When Mo4ZnAlC2 (space group P-6m2) is calculated with PBEsol, the mean atomic volume is 13.0 Å³/atom.

When the Hf-Zr-Zn-Ga compound HfZrZnGa (space group I-4m2) is calculated with HSE06, the mean atomic volume is 18.4 Å³/atom.

We ran LAK on the Mg-Y-Rh-Cu compound MgYRhCu (space group F-43m) and found that its mean atomic volume is 18.8 Å³/atom.

When CaCu2Se4Si (space group I-42m) is calculated with HSE06, the mean atomic volume is 23.5 Å³/atom.